Compound, Space group, Case, Method, Remark, Result
NBBF, C2, -, r2SCAN, -, electron DOS effective mass 0.61 m0; effective density of states in the conduction band at room temperature 1.2e+19 cm⁻³; energy separation between the two lowest conduction bands 1.85 eV; hole effective mass 4.3 m0; DOS effective mass m*_DOS (holes) 6.3 m0; 300 K effective density of valence-band states NV 3.9e+20 cm⁻³
KTbCu2F8, I422, -, r2SCAN, -, net magnetisation without the 4f contribution 0.00 μB per formula unit
Mg5Rh4Ir, P4/mmm, 193Ir Mössbauer spectroscopy, r2SCAN, -, iridium isomer shift referenced to metallic iridium -0.21 mm/s
Bi5Al2O12, C2/m, -, HSE06, -, theoretical spin-resolved band gap (one channel) 1.99 eV
zircon-type cerium(IV) silicate, -, -, r2SCAN, -, conduction-band effective mass 37.00 m0
Ti3NiRh2GaAl2, Amm2, -, r2SCAN, -, elastic constant C44 78.9 GPa; elastic constant C55 93.7 GPa; elastic constant C66 92.5 GPa
VF3, C2/c, -, r²SCAN+U, -, magnetic moment per atom 0.5 μ_B/atom
Au2TiAl, Fm-3m, -, r2SCAN, -, Au 5d PDOS at EF (states/eV/Au atom) 0.080; Ti 3d PDOS at EF (states/eV/Ti atom) 1.19; Al 3p PDOS at EF (states/eV/Al atom) 0.22
Ca2LaCuSe4, Cmcm, -, r²SCAN+rVV10, -, conduction-band effective mass 0.50 m0
Zr5Pb3Sb, P63/mcm, -, r2SCAN, -, interband part of Im ε(ω) at a photon energy of 0.5 eV 45; interband part of Im ε(ω) at a photon energy of 0.75 eV 39; interband part of Im ε(ω) at a photon energy of 1 eV 32; interband part of Im ε(ω) at a photon energy of 1.25 eV 26; interband part of Im ε(ω) at a photon energy of 1.5 eV 21; interband part of Im ε(ω) at a photon energy of 2 eV 16
Ca2NiRhGe4, Amm2, -, r2SCAN, -, elastic constant C44 24.5 GPa; elastic constant C55 31.7 GPa; elastic constant C66 66.8 GPa
K2Cu3ZrF12, C2, -, r²SCAN+U, -, E_above_hull 59 meV/atom; ρ 3.28 g/cc
C4H14Br4N2Pb, P-1, -, r²SCAN+rVV10, -, formation energy -0.4 eV atom⁻¹
RbHoS2, R-3m, -, r²SCAN+rVV10, 4f levels left out, theoretical energy band gap 2.6 eV
BaU2B2O10, C2/m, -, r2SCAN, -, mean Bader effective charge QB of Ba 1.71 e; mean Bader effective charge QB of U 3.09 e; mean Bader effective charge QB of B 2.42 e; mean Bader effective charge QB of O -1.27 e
ZrNbC2, R-3m, -, r2SCAN, -, magnitude of e²qQ/h at the Nb site 18.3 MHz; highest nuclear quadrupole resonance frequency of niobium 3.05 MHz; electric field gradient Vzz at C -0.11 ×10²¹ V/m²; asymmetry parameter η of the C EFG tensor 0.00
Na5TbW4O16, I41/a, -, r²SCAN shifted to the HSE06 gap, -, n(0) 1.83; high-frequency dielectric constant 3.37; index of refraction n for 589 nm light 1.87; optical birefringence (λ → ∞) 0.004; birefringence (λ = 589 nm) 0.004; Abbe's number 39
Mg2GaAs, Cm, -, r2SCAN, -, Ga 4s PDOS at EF (states/eV/Ga atom) 0.014; Ga 4p PDOS at EF (states/eV/Ga atom) 0.25; As 4s PDOS at EF (states/eV/As atom) 0.008; As 4p PDOS at EF (states/eV/As atom) 0.023
YTi4Rh5, P4/mmm, -, r2SCAN, -, unscreened Drude plasma energy 3.82 eV; lowest unscreened intraband plasma energy over electric-field directions 1.52 eV; lowest bulk plasmon energy 11.17 eV; opaque-surface solar absorptance α_sol 44 %; T_lum (film thickness 10 nm) 28 %; spectral width of the hyperbolic regime 0.00 eV
YPt2ZnGa2, P-3m1, -, r2SCAN, -, position of the reflectivity dip 490 nm; reflectance at the dip minimum 39 %
C30H36S4, P-1, -, HSE06, -, theoretical energy band gap 2.2 eV
Cs4MnS4, P42/nmc, -, r²SCAN+rVV10, -, dNN(Mn–S) 2.20 angstrom; dNN(Cs–S) 3.50 angstrom
RbCaCeCl6, P-31c, -, r²SCAN+U, -, formation energy -2.6 eV atom⁻¹
CaCuGe2O6, P21/c, -, r²SCAN+U, -, average Bader volume per Ca atom 11.9 Å3; average Bader volume per Cu atom 9.2 Å3; average Bader volume per Ge atom 7.4 Å3; average Bader volume per O atom 13.6 Å3
YCoAl2, Cmmm, -, r2SCAN, -, ρλ along the worst axis 88.0 ×10⁻¹⁶ Ω m²
EuIr2Ge2, I4/mmm, -, r2SCAN, -, mean atomic volume 18 Å³/atom
C13H22O5, P-1, -, r²SCAN+rVV10, -, mean atomic volume 8 Å³/atom
LiDy2CuO2Se2, P-4m2, -, r²SCAN shifted to the HSE06 gap, -, refractive index at 589 nm (E ⊥ c) 2.60; refractive index nc at 589 nm 2.47
CaCd3F8, Pm-3m, -, r2SCAN, -, electron DOS effective mass 0.46 m0; effective density of states in the conduction band at room temperature 7.9e+18 cm⁻³; energy separation between the two lowest conduction bands 3.96 eV; hole effective mass 2.8 m0; DOS effective mass m*_DOS (holes) 6.4 m0; 300 K effective density of valence-band states NV 4.1e+20 cm⁻³
Y6Mg23As, Fm-3m, -, r2SCAN, -, position of the reflectivity dip 690 nm; reflectance at the dip minimum 63 %
Y2NiAu3Ga4, P-4m2, -, r2SCAN, -, number of electrons in occupied 4d states per Y atom 2.0; centre of gravity of the occupied Y 4d states with respect to the Fermi energy -2.50 eV; number of electrons in occupied 3d states per Ni atom 8.9; centre of gravity of the occupied Ni 3d states with respect to the Fermi energy -1.62 eV; number of electrons in occupied 5d states per Au atom 9.5; centre of gravity of the occupied Au 5d states with respect to the Fermi energy -5.55 eV
Ag3SbI2F6, C2/m, -, r2SCAN, -, mean Bader effective charge QB of Ag 0.50 e; mean Bader effective charge QB of Sb 3.38 e; mean Bader effective charge QB of I -0.24 e; mean Bader effective charge QB of F -0.73 e